compound & space group & system & theory & result \\
\hline
CaCdI$_{4}$ & C2/m & - & HSEsol & conduction-band effective mass 0.33 m_0 \\
C$_{2}$N$_{4}$Ti$_{3}$Zr$_{3}$ & Pmm2 & - & GGA-PBEsol & density of states within about 0.4 eV of the Fermi energy 0.331 states/eV per atom \\
calcium peroxide (001) & Immm & slab thickness = 13.7 Å & HSE & E$_{surf}$ 0.73 J m⁻² \\
S$_{4}$SeZn$_{5}$ & I-4 & - & Stillinger-Weber (force field) & atomic volume 20.6 Å³ per atom \\
Ag$_{3}$LaZn$_{2}$ & P6/mmm & - & HSE & density of states within about 0.4 eV of the Fermi energy 0.469 states/eV per atom \\
Cu$_{9}$Ga$_{2}$Zn & P4/mmm & Zn$_{Cu}$ (q = 0) defect (site 1 of 4), 48-atom cell, chemical potentials of the pure elements & GGA-PBEsol & E$_{form}$ -0.01 eV \\
ScMnPt2 & P4/mmm & neutral Mn-on-Sc antisite, 32-atom cell, from the pure elements & PET-OMat-S (machine-learned potential) & E$_{form}$ 1.92 eV \\
LiNbO3-type zinc metatitanate & R3c & Mn$_{Ti}$ defect, substitution level 1/8 & HSE & lattice parameter a 5.069 Å; c-axis length 13.64 Å; mean dopant–neighbour distance over the 3 closest atoms 1.854 Å; change in average atomic volume -1.069 % \\
PdSbF6 & Fm-3m & - & PBEsol+DMFT & largest local d moment surviving at long times in the paramagnet 1.707 μB; highest instantaneous on-site magnetic moment of the d electrons 1.834 μB \\
Al$_{2}$C$_{3}$Hf$_{2}$Ti$_{3}$ & R-3m & Al$_{Ti}$ (q = 0) defect (6-fold site), supercell of 40 atoms & GGA-PBEsol & density of states within about 0.4 eV of the Fermi energy 0.323 states/eV per atom \\
AlB2-type ScB2 & P6/mmm & Ga substituting for B, 1 in 16 & GGA-PBEsol & substitution energy 2.35 eV \\
SeTe$_{7}$Zn$_{8}$ & P3m1 & V$_{Zn}$ (q = 0) defect (site 3 of 8), 48-atom cell, chemical potentials of the pure elements & PET-OMat-S (machine-learned potential) & E$_{form}$ 2.18 eV \\